Relaxed structures from a DFT study of CoCp2 adsorbed on bare TiN(111), ending in Ti

They can include metastable forms and reference structures, such as a clean host or a free molecule. Learned potentials proposed many of the starting structures, and made any amorphous part.

A slab (C10CoH10N36O12Ti48, net moment 1 μB), relaxed in r2SCAN+rVV10 with the first 48 atoms held:
117
Lattice="10.3475 0 0 -5.1737 8.9612 0 0 0 29" pbc="T T F"
O 1.725 0 5
O 6.898 0 5
O -0.862 1.494 5
O 4.311 1.494 5
O 1.725 2.987 5
O 6.898 2.987 5
O -0.862 4.481 5
O 4.311 4.481 5
O -3.449 5.974 5
O 1.725 5.974 5
O -0.862 7.468 5
O 4.311 7.468 5
Ti 3.449 0 5.95
Ti 8.623 0 5.95
Ti 0.862 1.494 5.95
Ti 6.036 1.494 5.95
Ti -1.725 2.987 5.95
Ti 3.449 2.987 5.95
Ti 0.862 4.481 5.95
Ti 6.036 4.481 5.95
Ti -1.725 5.974 5.95
Ti 3.449 5.974 5.95
Ti -4.311 7.468 5.95
Ti 0.862 7.468 5.95
N 0 0 7.17
N 5.174 0 7.17
N 2.587 1.494 7.17
N 7.761 1.494 7.17
N 0 2.987 7.17
N 5.174 2.987 7.17
N -2.587 4.481 7.17
N 2.587 4.481 7.17
N 0 5.974 7.17
N 5.174 5.974 7.17
N -2.587 7.468 7.17
N 2.587 7.468 7.17
Ti 1.725 0 8.389
Ti 6.898 0 8.389
Ti -0.862 1.494 8.389
Ti 4.311 1.494 8.389
Ti 1.725 2.987 8.389
Ti 6.898 2.987 8.389
Ti -0.862 4.481 8.389
Ti 4.311 4.481 8.389
Ti -3.449 5.974 8.389
Ti 1.725 5.974 8.389
Ti -0.862 7.468 8.389
Ti 4.311 7.468 8.389
N 3.452 0.011 9.63
N 8.619 0.009 9.623
N 0.866 1.498 9.631
N 6.036 1.498 9.632
N -1.722 2.983 9.627
N 3.453 2.99 9.632
N 0.867 4.478 9.624
N 6.037 4.482 9.623
N -1.718 5.978 9.62
N 3.45 5.974 9.623
N -4.307 7.476 9.62
N 0.859 7.473 9.626
Ti 2.583 7.464 10.848
Ti 5.185 0.005 10.874
Ti 10.339 0.011 10.862
Ti 2.582 1.52 10.881
Ti 7.744 1.493 10.879
Ti 0.006 2.974 10.872
Ti 5.175 2.987 10.88
Ti -2.566 4.491 10.852
Ti 2.595 4.478 10.868
Ti 0.004 5.969 10.865
Ti 5.183 5.991 10.855
Ti -2.568 7.473 10.854
N 1.727 0.004 12.03
N 6.891 0.009 12.091
N -0.849 1.497 12.093
N 4.318 1.506 12.093
N 1.72 2.98 12.108
N 6.905 2.988 12.081
N -0.849 4.474 12.074
N 4.311 4.497 12.071
N -3.438 5.996 12.062
N 1.723 5.978 12.071
N -0.851 7.469 12.09
N 4.297 7.481 12.053
Ti 8.61 0.01 13.176
Ti -1.699 2.999 13.176
Ti 0.863 4.483 13.173
Ti 6.025 4.461 13.16
Ti -1.756 5.995 13.201
Ti 3.447 6.015 13.168
Ti -4.324 7.498 13.211
Ti 0.89 7.477 13.182
Ti 0.902 1.435 13.271
Ti 3.461 3.012 13.306
Ti -1.763 8.935 13.268
Ti 5.996 1.526 13.35
C 5.284 3.247 14.811
C -2.452 7.492 14.802
C -3.658 8.477 14.95
H 5.904 4.186 15.102
H 3.147 4.054 15.163
H -2.671 6.464 15.184
H 5.718 7.927 15.178
H 6.789 1.576 15.338
C 3.91 3.277 15.443
Co 3.807 1.231 15.463
C 5.772 2.006 15.515
C -1.419 8.148 15.699
H -0.515 7.593 15.933
C 1.908 0.463 16.022
H 1.175 1.12 16.477
C -2.105 8.938 16.691
C 5.151 1.922 16.808
C 3.991 2.74 16.774
H 5.486 1.31 17.633
H 3.262 2.867 17.561
H 3.332 0.105 17.732

A slab (C10CoH10N36O12Ti48, net moment 2.5 μB), relaxed in r2SCAN+rVV10 with the first 48 atoms held:
117
Lattice="10.3475 0 0 -5.1737 8.9612 0 0 0 29" pbc="T T F"
O 1.725 0 5
O 6.898 0 5
O -0.862 1.494 5
O 4.311 1.494 5
O 1.725 2.987 5
O 6.898 2.987 5
O -0.862 4.481 5
O 4.311 4.481 5
O -3.449 5.974 5
O 1.725 5.974 5
O -0.862 7.468 5
O 4.311 7.468 5
Ti 3.449 0 5.95
Ti 8.623 0 5.95
Ti 0.862 1.494 5.95
Ti 6.036 1.494 5.95
Ti -1.725 2.987 5.95
Ti 3.449 2.987 5.95
Ti 0.862 4.481 5.95
Ti 6.036 4.481 5.95
Ti -1.725 5.974 5.95
Ti 3.449 5.974 5.95
Ti -4.311 7.468 5.95
Ti 0.862 7.468 5.95
N 0 0 7.17
N 5.174 0 7.17
N 2.587 1.494 7.17
N 7.761 1.494 7.17
N 0 2.987 7.17
N 5.174 2.987 7.17
N -2.587 4.481 7.17
N 2.587 4.481 7.17
N 0 5.974 7.17
N 5.174 5.974 7.17
N -2.587 7.468 7.17
N 2.587 7.468 7.17
Ti 1.725 0 8.389
Ti 6.898 0 8.389
Ti -0.862 1.494 8.389
Ti 4.311 1.494 8.389
Ti 1.725 2.987 8.389
Ti 6.898 2.987 8.389
Ti -0.862 4.481 8.389
Ti 4.311 4.481 8.389
Ti -3.449 5.974 8.389
Ti 1.725 5.974 8.389
Ti -0.862 7.468 8.389
Ti 4.311 7.468 8.389
N 3.456 -0.001 9.623
N 8.623 0.013 9.631
N 0.863 1.499 9.627
N 6.042 1.5 9.628
N -1.716 2.986 9.633
N 3.442 2.995 9.631
N 0.862 4.475 9.633
N 6.034 4.481 9.624
N -1.716 5.965 9.62
N 3.442 5.974 9.627
N -4.308 7.466 9.623
N 0.867 7.472 9.626
Ti 2.593 1.484 10.844
Ti -2.571 7.448 10.842
Ti -5.17 8.954 10.839
Ti 5.178 0.005 10.868
Ti 7.769 1.51 10.897
Ti 0.019 2.962 10.902
Ti 5.154 2.986 10.86
Ti 2.567 4.481 10.897
Ti 7.751 4.462 10.863
Ti 0.021 5.973 10.865
Ti 5.167 5.971 10.865
Ti 2.6 7.488 10.864
N -0.86 4.483 12.025
N 6.906 5.956 12.042
N -0.848 7.456 12.048
N 6.915 0.012 12.092
N 4.308 1.507 12.082
N 9.479 1.496 12.123
N 1.732 2.999 12.125
N 6.891 2.993 12.087
N 4.299 4.478 12.086
N 1.726 5.987 12.088
N 4.304 7.479 12.077
N -3.439 8.946 12.054
Ti 3.463 0.022 13.182
Ti 8.643 0.015 13.227
Ti 6.049 1.506 13.194
Ti 3.45 3.002 13.216
Ti 6.026 4.492 13.17
Ti -1.725 5.983 13.177
Ti 3.438 5.977 13.194
Ti 0.872 7.491 13.175
Ti 6.017 7.466 13.168
Ti 0.865 1.506 13.268
Ti -1.699 3.08 13.358
Ti 0.781 4.505 13.364
C 2.161 0.656 14.899
C -1.04 4.798 14.865
C -4.364 8.87 14.894
H -4.199 7.768 15.135
H -2.17 8.892 15.139
H -1.592 5.77 15.15
H 7.671 3.222 15.283
H 1.151 5.388 15.302
Co 0.181 2.622 15.505
C -1.643 3.576 15.523
C 0.314 4.683 15.531
C 0.012 0.59 15.948
C 1.996 1.695 15.951
H 9.406 0.19 16.28
H 2.837 2.295 16.285
C 0.881 1.361 16.781
C -1.093 3.436 16.843
C 0.143 4.131 16.847
H -1.507 2.846 17.648
H 0.858 4.176 17.655
H 0.732 1.623 17.819

A slab (C10CoH10N36O12Ti48, net moment 1.3 μB), relaxed in r2SCAN+rVV10 with the first 48 atoms held:
117
Lattice="10.3475 0 0 -5.1737 8.9612 0 0 0 29" pbc="T T F"
O 1.725 0 5
O 6.898 0 5
O -0.862 1.494 5
O 4.311 1.494 5
O 1.725 2.987 5
O 6.898 2.987 5
O -0.862 4.481 5
O 4.311 4.481 5
O -3.449 5.974 5
O 1.725 5.974 5
O -0.862 7.468 5
O 4.311 7.468 5
Ti 3.449 0 5.95
Ti 8.623 0 5.95
Ti 0.862 1.494 5.95
Ti 6.036 1.494 5.95
Ti -1.725 2.987 5.95
Ti 3.449 2.987 5.95
Ti 0.862 4.481 5.95
Ti 6.036 4.481 5.95
Ti -1.725 5.974 5.95
Ti 3.449 5.974 5.95
Ti -4.311 7.468 5.95
Ti 0.862 7.468 5.95
N 0 0 7.17
N 5.174 0 7.17
N 2.587 1.494 7.17
N 7.761 1.494 7.17
N 0 2.987 7.17
N 5.174 2.987 7.17
N -2.587 4.481 7.17
N 2.587 4.481 7.17
N 0 5.974 7.17
N 5.174 5.974 7.17
N -2.587 7.468 7.17
N 2.587 7.468 7.17
Ti 1.725 0 8.389
Ti 6.898 0 8.389
Ti -0.862 1.494 8.389
Ti 4.311 1.494 8.389
Ti 1.725 2.987 8.389
Ti 6.898 2.987 8.389
Ti -0.862 4.481 8.389
Ti 4.311 4.481 8.389
Ti -3.449 5.974 8.389
Ti 1.725 5.974 8.389
Ti -0.862 7.468 8.389
Ti 4.311 7.468 8.389
N 8.625 0.01 9.627
N 0.861 1.492 9.621
N 6.036 1.498 9.633
N 3.451 2.99 9.622
N 8.617 2.991 9.631
N 0.857 4.482 9.62
N 6.035 4.48 9.633
N -1.726 5.973 9.632
N 3.452 5.974 9.623
N -4.305 7.464 9.624
N 0.863 7.474 9.626
N -1.718 8.959 9.625
Ti 5.184 0.014 10.881
Ti 2.572 1.48 10.852
Ti 7.754 1.486 10.875
Ti -0.014 2.974 10.852
Ti 5.173 2.986 10.88
Ti 2.572 4.48 10.855
Ti 7.744 4.496 10.881
Ti 0.001 5.984 10.864
Ti 5.176 5.964 10.87
Ti -2.579 7.455 10.871
Ti 2.591 7.472 10.851
Ti -5.168 8.956 10.864
N -0.861 4.483 12.031
N 6.903 0.012 12.089
N 4.314 1.489 12.082
N 9.486 1.486 12.092
N 1.707 2.993 12.063
N 6.891 2.989 12.094
N 4.306 4.492 12.072
N -3.434 5.974 12.107
N 1.727 5.995 12.056
N -0.863 7.458 12.09
N 4.316 7.472 12.071
N -3.441 8.944 12.07
Ti 0.88 1.532 13.198
Ti 3.484 2.991 13.162
Ti 0.851 4.507 13.213
Ti 3.426 6 13.167
Ti -4.299 7.472 13.178
Ti 0.876 7.493 13.18
Ti 3.443 8.948 13.188
Ti -1.735 8.951 13.177
Ti 6.042 1.545 13.348
Ti -1.665 3.014 13.274
Ti 6.022 4.483 13.311
Ti -1.681 5.924 13.263
C -0.076 2.857 14.8
C 4.903 3.018 14.809
C -0.334 4.383 14.963
H 3.778 2.958 15.099
H 0.923 2.527 15.18
H 0.62 4.96 15.19
H 5.293 5.264 15.177
H 5.57 0.867 15.322
C 5.577 4.211 15.448
C 5.72 1.96 15.508
Co 7.389 3.255 15.467
C -1.165 2.268 15.681
H 9.217 1.203 15.897
C -1.348 4.498 16.042
H -1.555 5.453 16.51
C -1.502 3.239 16.694
C 6.106 2.443 16.804
C 5.997 3.857 16.777
H 6.459 1.837 17.626
H 6.259 4.543 17.57
H -1.741 3.056 17.732

A slab (C10CoH10N36O12Ti48, net moment 1.2 μB), relaxed in r2SCAN+rVV10 with the first 48 atoms held:
117
Lattice="10.3475 0 0 -5.1737 8.9612 0 0 0 29" pbc="T T F"
O 1.725 0 5
O 6.898 0 5
O -0.862 1.494 5
O 4.311 1.494 5
O 1.725 2.987 5
O 6.898 2.987 5
O -0.862 4.481 5
O 4.311 4.481 5
O -3.449 5.974 5
O 1.725 5.974 5
O -0.862 7.468 5
O 4.311 7.468 5
Ti 3.449 0 5.95
Ti 8.623 0 5.95
Ti 0.862 1.494 5.95
Ti 6.036 1.494 5.95
Ti -1.725 2.987 5.95
Ti 3.449 2.987 5.95
Ti 0.862 4.481 5.95
Ti 6.036 4.481 5.95
Ti -1.725 5.974 5.95
Ti 3.449 5.974 5.95
Ti -4.311 7.468 5.95
Ti 0.862 7.468 5.95
N 0 0 7.17
N 5.174 0 7.17
N 2.587 1.494 7.17
N 7.761 1.494 7.17
N 0 2.987 7.17
N 5.174 2.987 7.17
N -2.587 4.481 7.17
N 2.587 4.481 7.17
N 0 5.974 7.17
N 5.174 5.974 7.17
N -2.587 7.468 7.17
N 2.587 7.468 7.17
Ti 1.725 0 8.389
Ti 6.898 0 8.389
Ti -0.862 1.494 8.389
Ti 4.311 1.494 8.389
Ti 1.725 2.987 8.389
Ti 6.898 2.987 8.389
Ti -0.862 4.481 8.389
Ti 4.311 4.481 8.389
Ti -3.449 5.974 8.389
Ti 1.725 5.974 8.389
Ti -0.862 7.468 8.389
Ti 4.311 7.468 8.389
N 3.456 0.011 9.633
N 8.636 0.001 9.628
N 0.878 1.492 9.629
N 6.042 1.5 9.631
N 3.46 2.987 9.638
N 8.622 2.98 9.618
N 0.862 4.478 9.616
N 6.028 4.48 9.63
N -1.739 5.976 9.614
N 3.45 5.978 9.62
N 0.859 7.481 9.622
N 6.029 7.47 9.628
Ti 2.577 4.469 10.832
Ti 7.75 4.452 10.837
Ti -0.014 5.981 10.827
Ti -2.601 7.495 10.841
Ti 2.574 7.485 10.835
Ti 5.179 0.006 10.88
Ti 2.61 1.51 10.899
Ti 7.772 1.483 10.88
Ti -0.001 2.978 10.852
Ti 5.183 2.982 10.892
Ti 5.154 5.981 10.887
Ti -5.152 8.948 10.886
N -0.856 4.449 12.028
N 1.699 5.972 12.016
N 1.735 0.003 12.106
N 6.905 0.005 12.091
N -0.852 1.484 12.089
N 4.315 1.514 12.132
N 1.75 2.989 12.092
N 6.91 2.973 12.09
N 4.309 4.489 12.084
N 6.858 5.975 12.055
N -0.842 7.5 12.063
N 4.322 7.484 12.097
Ti -1.703 5.969 13.057
Ti 8.641 0.012 13.206
Ti 0.856 1.505 13.191
Ti 6.031 1.494 13.205
Ti -1.72 3.033 13.216
Ti 0.898 4.458 13.167
Ti 3.422 6.031 13.245
Ti 0.925 7.466 13.222
Ti -1.741 8.929 13.229
Ti 3.473 3.111 13.3
Ti 6.134 4.497 13.321
Ti -4.247 7.418 13.338
C -2.372 4.726 14.839
C 2.241 4.789 14.878
Co 4.955 5.774 14.917
C 2.081 6.332 14.908
C -2.445 7.142 14.865
C -1.433 5.969 15.019
H 1.303 4.243 15.191
H -1.899 3.822 15.285
H 1.127 6.694 15.338
H -2.04 8.066 15.333
C 6.706 5.141 15.58
C -3.71 6.622 15.576
C 3.431 4.504 15.736
C 3.305 6.78 15.664
H -0.847 5.968 15.935
H 3.361 7.814 15.996
H 3.636 3.498 16.094
H 6.521 4.581 16.496
C 3.817 5.682 16.465
H -3.964 7.167 16.485
H 4.241 5.721 17.461

A slab (C10CoH10N36O12Ti48, net moment 1.1 μB), relaxed in r2SCAN+rVV10 with the first 48 atoms held:
117
Lattice="10.3475 0 0 -5.1737 8.9612 0 0 0 29" pbc="T T F"
O 1.725 0 5
O 6.898 0 5
O -0.862 1.494 5
O 4.311 1.494 5
O 1.725 2.987 5
O 6.898 2.987 5
O -0.862 4.481 5
O 4.311 4.481 5
O -3.449 5.974 5
O 1.725 5.974 5
O -0.862 7.468 5
O 4.311 7.468 5
Ti 3.449 0 5.95
Ti 8.623 0 5.95
Ti 0.862 1.494 5.95
Ti 6.036 1.494 5.95
Ti -1.725 2.987 5.95
Ti 3.449 2.987 5.95
Ti 0.862 4.481 5.95
Ti 6.036 4.481 5.95
Ti -1.725 5.974 5.95
Ti 3.449 5.974 5.95
Ti -4.311 7.468 5.95
Ti 0.862 7.468 5.95
N 0 0 7.17
N 5.174 0 7.17
N 2.587 1.494 7.17
N 7.761 1.494 7.17
N 0 2.987 7.17
N 5.174 2.987 7.17
N -2.587 4.481 7.17
N 2.587 4.481 7.17
N 0 5.974 7.17
N 5.174 5.974 7.17
N -2.587 7.468 7.17
N 2.587 7.468 7.17
Ti 1.725 0 8.389
Ti 6.898 0 8.389
Ti -0.862 1.494 8.389
Ti 4.311 1.494 8.389
Ti 1.725 2.987 8.389
Ti 6.898 2.987 8.389
Ti -0.862 4.481 8.389
Ti 4.311 4.481 8.389
Ti -3.449 5.974 8.389
Ti 1.725 5.974 8.389
Ti -0.862 7.468 8.389
Ti 4.311 7.468 8.389
N 3.449 0.012 9.62
N 8.633 0.003 9.637
N 0.868 1.491 9.633
N 6.052 1.501 9.628
N -1.719 2.982 9.63
N 3.462 2.989 9.629
N 0.86 4.474 9.622
N 6.03 4.484 9.628
N -1.737 5.978 9.613
N 3.451 5.974 9.62
N 0.861 7.475 9.617
N 6.026 7.473 9.63
Ti 2.575 4.466 10.835
Ti 7.744 4.457 10.842
Ti -0.014 5.972 10.828
Ti -2.597 7.495 10.834
Ti 2.576 7.481 10.833
Ti 0.007 0.008 10.893
Ti 5.171 0.013 10.854
Ti 2.597 1.509 10.882
Ti 7.785 1.482 10.901
Ti 0.008 2.986 10.879
Ti 5.199 3.001 10.883
Ti 5.153 5.974 10.889
N 1.7 5.984 12.019
N -0.856 7.507 12.029
N 1.734 0.02 12.089
N 6.924 0.003 12.089
N 4.32 1.509 12.089
N 9.49 1.477 12.134
N 1.732 2.987 12.09
N 6.91 2.99 12.106
N -0.842 4.456 12.062
N 4.322 4.47 12.098
N 6.858 5.979 12.054
N 4.31 7.467 12.087
Ti -1.704 5.991 13.056
Ti 0.856 1.506 13.206
Ti 6.029 1.492 13.192
Ti -1.738 3.031 13.226
Ti 3.464 2.991 13.2
Ti 0.929 4.498 13.22
Ti 0.898 7.508 13.174
Ti -1.722 8.928 13.217
Ti 6.109 4.545 13.337
Ti 3.424 5.932 13.25
Ti -4.215 7.462 13.319
Ti 3.473 8.853 13.302
C -2.37 7.232 14.836
C -2.441 4.816 14.864
C 2.083 5.629 14.915
Co 4.957 6.177 14.919
C 2.24 7.17 14.88
C -1.428 5.993 15.017
H 1.305 7.718 15.196
H -2.036 3.893 15.333
H 1.129 5.264 15.344
H -1.896 8.137 15.282
C 6.643 5.336 15.577
C -3.639 6.818 15.576
C 3.306 5.185 15.675
C 3.436 7.46 15.726
H -0.845 5.993 15.935
H 3.364 4.154 16.013
H 3.645 8.47 16.074
H 6.391 4.794 16.488
C 3.823 6.288 16.465
H -3.825 7.379 16.491
H 4.249 6.258 17.46

A slab (C10CoH10N36O12Ti48), relaxed in rev-vdW-DF2 with the first 48 atoms held:
117
Lattice="10.362 0 0 -5.181 8.9737 0 0 0 29.0406" pbc="T T F"
O 1.727 0 5.007
O 6.908 0 5.007
O -0.863 1.496 5.007
O 4.317 1.496 5.007
O 1.727 2.991 5.007
O 6.908 2.991 5.007
O -0.863 4.487 5.007
O 4.317 4.487 5.007
O -3.454 5.982 5.007
O 1.727 5.982 5.007
O -0.863 7.479 5.007
O 4.317 7.479 5.007
Ti 3.454 0 5.958
Ti 8.635 0 5.958
Ti 0.863 1.496 5.958
Ti 6.045 1.496 5.958
Ti -1.727 2.991 5.958
Ti 3.454 2.991 5.958
Ti 0.863 4.487 5.958
Ti 6.045 4.487 5.958
Ti -1.727 5.982 5.958
Ti 3.454 5.982 5.958
Ti -4.317 7.479 5.958
Ti 0.863 7.479 5.958
N 0 0 7.18
N 5.181 0 7.18
N 2.591 1.496 7.18
N 7.772 1.496 7.18
N 0 2.991 7.18
N 5.181 2.991 7.18
N -2.591 4.487 7.18
N 2.591 4.487 7.18
N 0 5.982 7.18
N 5.181 5.982 7.18
N -2.591 7.479 7.18
N 2.591 7.479 7.18
Ti 1.727 0 8.401
Ti 6.908 0 8.401
Ti -0.863 1.496 8.401
Ti 4.317 1.496 8.401
Ti 1.727 2.991 8.401
Ti 6.908 2.991 8.401
Ti -0.863 4.487 8.401
Ti 4.317 4.487 8.401
Ti -3.454 5.982 8.401
Ti 1.727 5.982 8.401
Ti -0.863 7.479 8.401
Ti 4.317 7.479 8.401
N 3.461 0.011 9.646
N 8.647 0.003 9.643
N 0.879 1.493 9.642
N 6.051 1.504 9.645
N 8.636 2.982 9.634
N 0.863 4.484 9.63
N 6.035 4.486 9.644
N -1.742 5.985 9.626
N 3.454 5.987 9.633
N 0.859 7.492 9.637
N 6.037 7.481 9.641
N 3.465 2.99 9.651
Ti 2.582 4.475 10.845
Ti 7.76 4.46 10.849
Ti -0.015 5.989 10.839
Ti 5.188 0.012 10.894
Ti 2.613 1.51 10.912
Ti 7.782 1.485 10.897
Ti 0.003 2.977 10.869
Ti 5.191 2.988 10.908
Ti 5.157 5.989 10.9
Ti -2.605 7.504 10.854
Ti 2.577 7.496 10.851
Ti -5.16 8.964 10.898
N -0.856 4.456 12.046
N 1.7 5.982 12.043
N 1.735 0.003 12.128
N 6.918 0.004 12.121
N -0.854 1.486 12.122
N 1.75 2.99 12.112
N 6.917 2.978 12.117
N 4.319 4.494 12.109
N 6.868 5.984 12.069
N -0.845 7.509 12.077
N 4.328 7.496 12.118
N 4.319 1.517 12.163
Ti -1.709 5.977 13.074
Ti 8.656 0.003 13.22
Ti 0.861 1.505 13.206
Ti 6.041 1.494 13.221
Ti -1.727 3.045 13.23
Ti 0.899 4.467 13.178
Ti 0.918 7.476 13.228
Ti -1.748 8.928 13.241
Ti 3.464 3.111 13.297
Ti 6.146 4.514 13.332
Ti 3.429 6.028 13.253
Ti -4.249 7.425 13.346
C -2.376 4.737 14.866
C 2.235 4.871 14.918
Co 4.951 5.8 14.947
C 2.097 6.412 14.929
C -2.442 7.155 14.886
C -1.432 5.976 15.045
H 1.276 4.329 15.206
H -1.904 3.818 15.308
H 1.124 6.801 15.323
H -2.032 8.091 15.347
C 6.717 5.157 15.608
C -3.707 6.64 15.6
C 3.306 6.859 15.704
C 3.397 4.574 15.811
H -0.832 5.978 15.962
H 3.388 7.905 16.018
H 3.592 3.563 16.181
H 6.519 4.592 16.528
C 3.803 5.761 16.516
H -3.971 7.196 16.509
H 4.262 5.813 17.505

A slab (C10CoH10N36O12Ti48), relaxed in vdW-DF2 with the first 48 atoms held:
117
Lattice="10.6041 0 0 -5.3021 9.1834 0 0 0 29.7192" pbc="T T F"
O 1.768 0 5.124
O 7.069 0 5.124
O -0.883 1.531 5.124
O 4.418 1.531 5.124
O 1.768 3.061 5.124
O 7.069 3.061 5.124
O -0.883 4.592 5.124
O 4.418 4.592 5.124
O -3.535 6.122 5.124
O 1.768 6.122 5.124
O -0.883 7.653 5.124
O 4.418 7.653 5.124
Ti 3.534 0 6.098
Ti 8.837 0 6.098
Ti 0.883 1.531 6.098
Ti 6.186 1.531 6.098
Ti -1.768 3.061 6.098
Ti 3.534 3.061 6.098
Ti 0.883 4.592 6.098
Ti 6.186 4.592 6.098
Ti -1.768 6.122 6.098
Ti 3.534 6.122 6.098
Ti -4.418 7.653 6.098
Ti 0.883 7.653 6.098
N 0 0 7.348
N 5.302 0 7.348
N 2.651 1.531 7.348
N 7.953 1.531 7.348
N 0 3.061 7.348
N 5.302 3.061 7.348
N -2.651 4.592 7.348
N 2.651 4.592 7.348
N 0 6.122 7.348
N 5.302 6.122 7.348
N -2.651 7.653 7.348
N 2.651 7.653 7.348
Ti 1.768 0 8.597
Ti 7.069 0 8.597
Ti -0.883 1.531 8.597
Ti 4.418 1.531 8.597
Ti 1.768 3.061 8.597
Ti 7.069 3.061 8.597
Ti -0.883 4.592 8.597
Ti 4.418 4.592 8.597
Ti -3.535 6.122 8.597
Ti 1.768 6.122 8.597
Ti -0.883 7.653 8.597
Ti 4.418 7.653 8.597
N 3.536 0.008 9.864
N 8.847 0.001 9.865
N 0.892 1.526 9.862
N 6.193 1.537 9.862
N 3.545 3.062 9.867
N 8.837 3.056 9.86
N 0.882 4.588 9.856
N 6.181 4.593 9.867
N -1.781 6.124 9.854
N 3.54 6.124 9.856
N 0.88 7.661 9.859
N 6.18 7.654 9.866
Ti 5.299 0.009 11.138
Ti 2.662 1.546 11.149
Ti 7.963 1.518 11.146
Ti -0.002 3.051 11.132
Ti 5.323 3.071 11.146
Ti 2.639 4.582 11.085
Ti 7.937 4.561 11.107
Ti -0.013 6.125 11.097
Ti -2.667 7.682 11.107
Ti 2.637 7.663 11.089
Ti -5.282 9.169 11.146
Ti 5.282 6.125 11.175
N 1.734 6.123 12.346
N 1.777 0.005 12.401
N 7.085 0.009 12.385
N -0.876 1.522 12.403
N 4.424 1.543 12.411
N 1.787 3.054 12.384
N 7.08 3.056 12.399
N -0.872 4.567 12.355
N 4.416 4.587 12.397
N 7.028 6.123 12.373
N -0.868 7.679 12.363
N 4.418 7.665 12.4
Ti -1.749 6.124 13.39
Ti 8.871 0.002 13.525
Ti 0.881 1.53 13.515
Ti 6.184 1.538 13.518
Ti -1.78 3.103 13.546
Ti 3.567 3.089 13.538
Ti 0.946 4.545 13.493
Ti 0.953 7.7 13.513
Ti -1.784 9.148 13.547
Ti 3.52 6.137 13.556
Ti 6.255 4.625 13.682
Ti -4.357 7.622 13.684
C -2.472 4.9 15.271
C 2.223 5.283 15.329
Co 5.033 6.083 15.329
C 2.198 6.818 15.329
C -2.487 7.337 15.272
C -1.503 6.125 15.395
H 1.244 4.79 15.568
H 1.212 7.28 15.588
H -2.035 3.989 15.72
H -2.064 8.253 15.723
C 6.856 5.365 15.984
C -3.762 6.853 15.98
C 3.321 7.215 16.234
C 3.331 4.914 16.264
H -0.845 6.128 16.26
H 3.491 3.898 16.601
H 3.463 8.239 16.557
H 6.603 4.809 16.886
H -4.031 7.41 16.875
C 3.796 6.073 16.965
H 4.345 6.084 17.897
